Within OFR2, CrAs2 [C2/m] is found to have a formation energy of -0.11 eV/atom. HgIn2Se4 [I-4] was studied in DFT (PBEsol), where its formation energy equals -0.43 eV/atom. Within vdW-DF-C09, Ru₄Al₅Ge [Cmmm, no. 65] (remark: doubtful: it includes the strain energy of another functional's geometry) is found to have a formation energy of -0.54 eV/atom. Ag₉Li [P4/m, no. 83] was studied in DFT (PBEsol), where its formation energy equals -0.05 eV/atom. Within DFT (PBEsol), SnHg₂ZnTe₄ [R3m, no. 160] is found to have a formation energy of -0.13 eV/atom. Within SevenNet-0 (machine-learned potential), Zr₆CBi [R-3, no. 148] is found to have a formation energy of -0.33 eV/atom. Within rev-vdW-DF2, In₄SnSe₄ [Pa-3, no. 205] (remark: doubtful: it includes the strain energy of another functional's geometry) is found to have a formation energy of -0.43 eV/atom. Within DFT (LDA), ZrAu₃S₄ [P-43m, no. 215] is found to have a formation energy of -0.48 eV/atom. Hf₃Fe₂Ni [I4/mmm, no. 139] (I4/mmm configuration, 67% heteroatomic pairs) was studied in DFT (LDA) (remark: doubtful: it includes the strain energy of another functional's geometry), where its formation energy equals -0.42 eV/atom. Within DFT (r2SCAN), Nb₄Mn₄Ni₄Al₃Ga [P-43m, no. 215] is found to have a formation energy of -0.20 eV/atom. Within DFT (PBEsol), YCd2Al2 [I4/mmm] is found to have a formation energy of -0.22 eV/atom. NaUS₄ [R-3m, no. 166] was studied in SevenNet-l3i5 (machine-learned potential), where its formation energy equals -0.93 eV/atom.